Computed values

* MoVFeO₇ (space group #2), (010)-oriented surface: r2SCAN+U surface formation energy 0.22 J/m2
* W₃Ti (space group #71), (010)-oriented surface: r2SCAN surface formation energy 3.12 J/m2
* SnBa₂ (space group #62), (100)-oriented surface: r2SCAN+rVV10 surface formation energy 0.59 J/m2
* GaYTeO₆ (space group #163), (101̄0)-oriented surface: r2SCAN surface formation energy 1.27 J/m2
* In₅Tl₃Se₈ (space group #89), (110)-oriented surface: r2SCAN+rVV10 surface formation energy 0.52 J/m2
* Ti₂SrRaO₆ (space group #123), (210)-oriented surface: r2SCAN (remark: perhaps lowered by a distortion) surface formation energy 0.90 J/m2
* Ti4Ir3 (space group P-1), (01-3) surface: r2SCAN surface formation energy 1.97 J/m2
* Zn₅La (space group #191), (101̄0)-oriented surface: r2SCAN surface formation energy 1.12 J/m2
* TlEr₃S (space group #62), (001)-oriented surface: r2SCAN surface formation energy 1.15 J/m2
* SnGe (space group #216), (311)-oriented surface: r2SCAN surface formation energy 0.99 J/m2
* Fe2Ga3 (space group P-3m1), (10-10) surface: r2SCAN surface formation energy 1.45 J/m2
* Al₉Ni₃Er (space group #155), (202̄5)-oriented surface, NM calculation: r2SCAN surface formation energy 1.86 J/m2